Simulation summary

Compound & System & Method & Remark & Result \\
\hline
free-standing (112) slab of tetragonal (P42/nmc) ZrO$_2$ with 8 cation layers & 2 oxygen per 37 Å² of each face exchanged for 2 fluorine apiece, indices for lattice parameters 3.6, 3.6 and 5.2 Å & r2SCAN+rVV10 & not checked against measurements & mean cation Bader charge in cation layer 1 (counted from the surface, mean of both faces) 2.73 e; mean cation Bader charge in cation layer 2 (counted from the surface, mean of both faces) 2.70 e; mean cation Bader charge in cation layer 3 (counted from the surface, mean of both faces) 2.68 e; mean cation Bader charge in cation layer 4 (counted from the surface, mean of both faces) 2.68 e \\
free-standing (001) slab of tetragonal (P42/nmc) HfO$_2$ with 6 cation layers & top and bottom surfaces each with 1 HF added per 25 Å², Miller indices of the 3.6 × 3.6 × 5.2 Å cell & r2SCAN+rVV10 & not checked against measurements; the film left that phase as it relaxed, and what it became depends on the search; sensitive to the arrangement of H & mean cation Bader charge in cation layer 1 (counted from the face with the higher vacuum level) 2.65 e; mean cation Bader charge in cation layer 2 (counted from the face with the higher vacuum level) 2.65 e; mean cation Bader charge in cation layer 3 (counted from the face with the higher vacuum level) 2.65 e; mean cation Bader charge in cation layer 4 (counted from the face with the higher vacuum level) 2.65 e; mean cation Bader charge in cation layer 5 (counted from the face with the higher vacuum level) 2.65 e; mean cation Bader charge in cation layer 6 (counted from the face with the higher vacuum level) 2.65 e \\
freestanding (001)-oriented antipolar Pbca Hf$_{0.5}$Zr$_{0.5}$O$_2$ thin film with a thickness of 6 cation layers & Miller indices referred to a 10.0 × 5.2 × 5.1 Å cell, alternating Hf and Zr planes, under +3% biaxial strain, clean surfaces & r2SCAN+rVV10 & not checked against measurements & mean cation Bader charge in cation layer 1 (counted from the surface, mean of both faces) 2.57 e; mean cation Bader charge in cation layer 2 (counted from the surface, mean of both faces) 2.66 e; mean cation Bader charge in cation layer 3 (counted from the surface, mean of both faces) 2.67 e \\